| crystal | symmetry | system | functional | remark | result |
|---|---|---|---|---|---|
| Pd | Fm$\bar{3}$m | interstitial palladium (Pd$_{i}$) diffusion, path: the easiest | r²SCAN on a learned potential's paths | - | migration barrier 0.29 eV |
| rhombohedral LiTaO$_{3}$ | - | interstitial tin (Sn$_{i}$) diffusion, +2 charge state | HSE06 | - | E$_{m}$ (3D) 3.85 eV |
| β-Si$_{3}$N$_{4}$ | - | interstitial silver (Ag$_{i}$) diffusion, +1 charge state | HSE06 | - | energy barrier for migration along [0 0 1] 0.07 eV |
| zinc-blende BAs | - | interstitial chlorine (Cl$_{i}$) diffusion, +1 charge state | r2SCAN | this method missed its lab check | E$_{m}$ (3D) 1.65 eV |
| rhombohedral YOF | - | interstitial arsenic (As$_{i}$) diffusion, -1 charge state | HSE06 | The lowest form's or the saddle's largest moves, in the smaller cell and then in HSE06, add up to over 0.8 Å, so HSE06's value is less sure | E$_{m}$ (3D) 0.98 eV |
| θ-Al$_{2}$O$_{3}$ | - | oxygen-vacancy-assisted migration of oxygen-site carbon, -2 charge state | HSE06 | At the highest saddle the closed shell isn't the lowest electronic state | energy barrier for migration along [0 1 0] 4.11 eV; maximum E$_{saddle}$ among steps that move the dopant 3.08 eV |
| bulk 2H-WSe$_{2}$ | - | interstitial gallium (Ga$_{i}$) diffusion, +1 charge state | r2SCAN | r2SCAN's barrier changed by -0.13 eV from the smaller supercell to the larger, so it may not be converged in the cell's size | E$_{m}$ in the (0 0 1) plane 1.36 eV; 3D migration energy E$_{m}$ (upper bound) 4.17 eV |
| hexagonal La$_{2}$O$_{3}$ | - | lanthanum-vacancy-assisted migration of lanthanum-site hafnium, -2 charge state | r2SCAN | - | E$_{m}$ in the (0 0 1) plane 1.83 eV; maximum E$_{saddle}$ among steps that move the dopant 1.83 eV; 3D migration energy E$_{m}$ (upper bound) 3.13 eV |
| diamond-cubic Si | - | interstitial nickel (Ni$_{i}$) diffusion, neutral | CCSD(T) embedded in RPA+ | In this method r2SCAN's two structures are level within 0.03 eV, so they probably aren't its own minimum and saddle, and its own barrier may be higher | E$_{m}$ (3D) 0.00 eV |
| zinc-blende ZnTe | - | interstitial chlorine (Cl$_{i}$) diffusion, +1 charge state | RPA+ on r²SCAN's orbitals | The final single points moved r2SCAN's barrier by -0.15 eV, so it depends on the k-points, or on which electronic state a run finds; this method missed its lab check | E$_{m}$ (3D) 0.54 eV |
| zinc-blende BN | - | interstitial vanadium diffusion, +2 charge state, unpaired electrons: 3 | r2SCAN | If the spin changes on the way, to 1 unpaired electrons, the barrier in r2SCAN could be as low as 1.42 eV; If the spin changes on the way, to 1 unpaired electrons, the barrier in HSE06 could be as low as 1.44 eV | E$_{m}$ (3D) 2.17 eV |
| SrBi$_{2}$O$_{6}$ | P$\bar{3}$1m | interstitial oxygen (O$_{i}$) diffusion, path: the easiest | HSE06 on a learned potential's paths | - | migration barrier 1.84 eV |
| β-ZnMoO$_{4}$ | - | zinc diffusion via vacancies, ion charge: 2, path: the easiest | r²SCAN on a learned potential's paths | - | migration barrier 1.25 eV |
| zinc-blende GaSb | - | interstitial sodium (Na$_{i}$) diffusion, +1 charge state | RPA+ on HSE06's orbitals | - | E$_{m}$ (3D) 0.93 eV |
| ordered zinc-blende InGaAs$_{2}$ | - | interstitial silicon (Si$_{i}$) diffusion, +2 charge state | RPA+ on r²SCAN's orbitals | - | E$_{m}$ in the (0 0 1) plane 0.71 eV |
| Ga3AlO6 | R-3 | O migration by the vacancy mechanism, charge: -2, path: the easiest | HSE06 on a learned potential's paths | - | migration barrier 1.38 eV |
| AgAl$_{3}$As$_{2}$Te$_{2}$ | P$\bar{4}$m2 | interstitial silver (Ag$_{i}$) diffusion, ion charge: 1, path: the easiest | r²SCAN+rVV10 on a learned potential's paths | - | migration barrier 0.08 eV |
| 3C-SiC | - | interstitial magnesium (Mg$_{i}$) diffusion, +2 charge state | HSE06 | - | E$_{m}$ (3D) 2.61 eV |
| zircon-type HfSiO$_{4}$ | - | interstitial hydrogen (H$_{i}$) diffusion, -1 charge state | r2SCAN | - | E$_{m}$ (3D) 0.45 eV |
| rock-salt BaSe | Fm$\bar{3}$m | interstitial selenium (Se$_{i}$) diffusion, path: the easiest | r²SCAN+rVV10 on a learned potential's paths | - | migration barrier 0.01 eV |
| rutile TiO$_{2}$ | - | interstitial iron (Fe$_{i}$) diffusion, +3 charge state, unpaired electrons: 3 | HSE06 | The test that the top is a first-order saddle didn't settle; If the spin changes on the way, to 5 unpaired electrons, the barrier in r2SCAN could be as low as 0.20 eV; In HSE06 the form with 5 unpaired electrons is 0.30 eV lower, and its own barrier is 0.24 eV | energy barrier for migration along [0 0 1] 0.68 eV |
| wurtzite ZnO | - | interstitial copper (Cu$_{i}$) diffusion, +1 charge state | RPA+ on HSE06's orbitals | this method missed its lab check | E$_{m}$ in the (0 0 1) plane 0.33 eV |
| Cu$_{7}$Ag | Fm$\bar{3}$m | interstitial copper (Cu$_{i}$) diffusion, path: the easiest | r²SCAN on a learned potential's paths | - | migration barrier 0.11 eV |
| diamond-cubic C | - | interstitial silver (Ag$_{i}$) diffusion, +1 charge state | RPA+ on HSE06's orbitals | r2SCAN's value in the smaller cell, where this and the later corrections are taken, differs from the larger cell's by 0.36 eV; HSE06's own value at that k-point differs by 0.35 eV from that with the cell's usual sampling, so the defect's levels disperse or its state differs | E$_{m}$ (3D) 3.58 eV |